First-principles data

| formula | system | functional | remark | result |
|---|---|---|---|---|
| cation-codoped polar orthorhombic HfO2 containing In (12.5% of cation sites) and Nb (12.5% of cation sites) | zero stress, one Hf24In4Nb4O64 SQS supercell, best unconstrained minimum-energy path found for switching 32 f.u. | r2SCAN+rVV10 | not checked against measurements; the saddle is unconfirmed | polarisation switching barrier 50.8 meV per formula unit |
| HfO2 (polar orthorhombic, Pca2_1) with Al on 6.25% of cation sites and O-site vacancies of which 1.56% of O sites are compensating and 1.56% uncompensated | zero stress, one Hf30Al2O62 SQS supercell, best unconstrained minimum-energy path found for switching 32 f.u. | DFT-r2SCAN | not checked against measurements; the saddle is unconfirmed; a path that begins at a vacancy wasn't tried | polarisation switching barrier 59.6 meV per formula unit |
| polar Pca2₁ Hf0.5Zr0.5O2 containing Fe on 6.25% of cation sites together with compensating O-site vacancies on 1.56% of O sites | zero stress, one Hf15Zr15Fe2O63 SQS supercell, best unconstrained minimum-energy path found for switching 32 f.u. | DFT-r2SCAN | not checked against measurements | polarisation switching barrier 38.4 meV per formula unit |
| polar Pca2₁ HfO2 containing Yb on 12.5% of cation sites together with compensating O-site vacancies on 3.12% of O sites | no applied stress, one quasirandom Hf28Yb4O62 supercell, single-domain homogeneous reversal by way of the T phase (P4_2/nmc) | DFT-PBEsol | not checked against measurements | polarisation switching barrier 36.3 meV per formula unit; ΔE between final and initial polarization states, E_final − E_initial, with dopants kept on their original sites 30.0 meV per formula unit; P_s along c (ΔP/2) 39.4 μC/cm² |